DFT results

formula	symmetry	functional	volume [Å³ per atom]
rhodium platinum boride (Rh3PtB)	C2/m, No. 12	r²SCAN	13